Crystal  Symmetry  Method  Remark  net spin moment [μB/atom]
FeCo$_{4}$Al$_{3}$  P4/mmm, No. 123  r2SCAN  the magnetic order is undecided  0.68